Computed values

ZnGaSi₂P₄ (space group #5) | r2SCAN+rVV10 | enthalpy of formation: -0.34 eV/atom
LiTlS₂ (space group #164) | r2SCAN+rVV10 | enthalpy of formation: -0.67 eV/atom
SrSn2 (space group R-3m) | r2SCAN+rVV10 | enthalpy of formation: -0.63 eV/atom
SrO2 (space group P1) | r²SCAN | enthalpy of formation: -1.87 eV/atom [measured: SrO2 (I4/mmm): formation enthalpy = -153.6 kcal/mol (298 K)]